{"formula": "L21 ScCu2Ga(110) surface", "case": "slab thickness = 6.5 Å", "xc": "r²SCAN+SOC", "density of states within about 0.2 eV of the Fermi energy [states/eV per atom]": 0.491}
{"formula": "yttrium(III) telluride", "sg": "Fddd, no. 70", "case": "Y-site Ca (CaY) (site 1 of 2), 1/16 substitution", "xc": "hybrid DFT (HSE06)", "calculated maximum bandgap in the neighbourhood of the Fermi energy [eV]": 1.227, "calculated gap between the highest occupied and lowest unoccupied levels [eV]": 0.000}
{"formula": "rock-salt tin monoselenide", "sg": "Fm-3m, no. 225", "case": "Sn-site Hf (HfSn), with 3.7% hafnium", "xc": "TPSSh", "remark": "doubtful", "total spin moment m_s of the cell [Bohr magnetons]": 0.000}
{"formula": "Cu3AsSe4", "sg": "Pmn2_1, no. 31", "experimental value": "Cu3AsSe4 (I-42m): density = 5.61 g/cm³", "xc": "DFT (r2SCAN)", "cell length a [Å]": 7.813, "unit-cell parameter b [Å]": 6.764, "c-axis length [Å]": 6.462, "D_calc [g/cm3]": 5.654, "mean nearest-neighbour distance [Å]": 2.387, "shortest nearest-neighbor distance [Å]": 2.373}
{"formula": "MgPdAu6(110) surface", "sg": "Fmmm, no. 69", "case": "slab thickness = 7.0 Å", "xc": "DFT (r2SCAN)", "surface energy [J m⁻²]": 0.95}
{"formula": "TaMoN2", "sg": "P2", "xc": "r²SCAN+SOC", "calculated E_g [eV]": 0.00}
{"formula": "Y6AsSb5", "sg": "C2/m", "xc": "SevenNet-l3i5 (machine-learned potential)", "bulk modulus K [GPa]": 62}
{"formula": "ordered Ge0.5Si0.5O2(001) surface", "sg": "P-42_1m, no. 113", "case": "slab thickness = 16.7 Å", "xc": "HSE06@PBE", "ionization potential (IP) [eV]": 7.69}
{"formula": "In3Al2Ga2P2As5", "sg": "Cm, no. 8", "xc": "N12", "electron effective mass [m_e]": 0.06}
{"formula": "K2MnH6", "sg": "Fm-3m", "case": "Re substituting for Mn, 1 in 4", "xc": "DFT (r2SCAN)", "cell length a [Å]": 8.273, "average nearest-neighbor distance at the 6-coordinate dopant site [Å]": 1.700, "volume change per atom [%]": 4.761}
{"formula": "La2AgSi2", "sg": "P4/mbm, no. 127", "case": "neutral Ag on the Si site (AgSi), 30-atom supercell, referenced to the pure elements", "xc": "DFT (r2SCAN)", "defect formation enthalpy ΔH_f [eV]": 1.24}
{"formula": "Rh5AgIn4", "sg": "P4/mmm, no. 123", "xc": "DFT (PBEsol)", "formation energy from the elements [eV/atom]": -0.30}
{"formula": "tin monoxide", "case": "two-dimensional (2D) nanosheet", "xc": "DFT (r2SCAN)", "cell length a [Å]": 3.777, "distance between the outermost atomic planes [Å]": 2.354}
{"formula": "ZnPVO5", "sg": "C2/c, no. 15", "case": "neutral vacancy on the P sublattice (v_P), periodic cell with 32 atoms", "xc": "DFT (r2SCAN)", "total spin moment m_s of the cell [Bohr magnetons]": 3, "maximum local spin moment [Bohr magnetons]": 0.789}
{"formula": "Ti2MoAl", "sg": "P4/mmm, no. 123", "xc": "DFT (PBEsol)", "density of states within about 0.4 eV of the Fermi energy [states/eV per atom]": 0.710}
{"formula": "BeZn3S2Se2", "sg": "Cmm2, no. 35", "xc": "DD-r²SCANH", "calculated maximum bandgap in the neighbourhood of the Fermi energy [eV]": 3.778, "calculated gap between the highest occupied and lowest unoccupied levels [eV]": 3.778}
{"formula": "ordered In0.5Ga0.5P0.25As0.75", "sg": "Cmm2, no. 35", "case": "In-site Ge (GeIn), 1/8 substitution", "xc": "DFT (r2SCAN)", "cell length a [Å]": 8.203, "unit-cell parameter b [Å]": 8.227, "c-axis length [Å]": 5.864, "average nearest-neighbor distance at the 4-coordinate dopant site [Å]": 2.495, "volume change per atom [%]": -0.410}
{"formula": "WCoNi2Si5(11-20) surface", "sg": "P3m1, no. 156", "case": "slab thickness = 5.6 Å", "xc": "EV93", "E_vac − E_F [eV]": 4.33}
{"formula": "As3Se2", "sg": "R-3m", "case": "Pb substituting for As (3-fold site), 1 in 21", "xc": "r²SCAN+D3(BJ)", "density of states within about 0.4 eV of the Fermi energy [states/eV per atom]": 0.290}
{"formula": "Sr3CoPtO6", "sg": "R-3c", "case": "In substituting for Co, 1 in 4", "xc": "r²SCAN+rVV10", "remark": "doubtful: the run may have ended in a false, metastable or unconverged electronic or spin state", "calculated maximum bandgap in the neighbourhood of the Fermi energy [eV]": 1.059, "calculated gap between the highest occupied and lowest unoccupied levels [eV]": 0.000}
{"formula": "yttrium disilicide", "sg": "P6/mmm, no. 191", "xc": "BEEF-vdW", "density of states within about 0.4 eV of the Fermi energy [states/eV per atom]": 0.523}
{"formula": "TaW4Mo", "sg": "P-3m1", "case": "neutral W-on-Ta antisite, 36-atom cell, from the pure elements", "xc": "r²SCAN+D3(BJ)+SOC", "remark": "doubtful: it includes the strain energy of another functional's geometry", "defect formation enthalpy ΔH_f [eV]": 0.45}
{"formula": "ordered Sn0.5Si0.5O2", "sg": "Cmmm, no. 65", "case": "neutral H interstitial (H_i), 24-atom supercell, referenced to the pure elements", "xc": "vdW-DF3-opt2", "defect formation enthalpy ΔH_f [eV]": 1.68}
{"formula": "Pt2Ge", "sg": "P31m, no. 157", "case": "Ge-site Be (BeGe) (site 1 of 2), 1/9 substitution", "xc": "hybrid DFT (HSE06)", "density of states within about 0.4 eV of the Fermi energy [states/eV per atom]": 0.251}